Calculated properties

When SrHgAl2Br8 (R-3) is calculated with r2SCAN+rVV10, the electron mass (in the ab plane) is 0.47 m_e and the electron mass (along c) is 1.2 m_e.
We ran r2SCAN on Co4NiAgS8 (F-43m) and found that its log moment slope with log volume is 4.53 and its hydrostatic bulk modulus is 106 GPa.
We ran r2SCAN on Al4Au4Sr3 (I-43m) and found that its elastic constant (C11) is 120 GPa, its elastic constant (C12) is 43.7 GPa and its elastic constant (C44) is 9.0 GPa.
We ran r2SCAN on InPt3Mg2Ca3 (Amm2) and found that its interband ε2 (0.5 eV) is 65, its interband ε2 (0.75 eV) is 39, its interband ε2 (1 eV) is 27, its interband ε2 (1.25 eV) is 25, its interband ε2 (1.5 eV) is 25 and its interband ε2 (2 eV) is 15.